Calculated properties

* Ta at the coincidence interface of W(001) with TiN(001), one solute atom per 0.80 nm², matched at 8:9 surface cells, rotated by 45°, TiN strained by -0.2% and -0.2%: RPBE (remark: not checked against measurements; an idealized interface, with no sites tried inside the TiN) E_seg,min (from a bulk W substitutional site, negative if bound) -0.10 eV
* Cl at the Σ11 symmetric tilt grain boundary of bcc W with boundary plane (113) and tilt axis [1-10], 1 solute atom per 1.00 nm²: DFT (r2SCAN) (remark: this method missed its lab check) E_seg,min (from a bulk W substitutional site, negative if bound) -3.28 eV